Within r2SCAN, the (10-12) surface of GdAl2Ge2 (P-3m1) is found to have a surface energy of 0.75 J/m².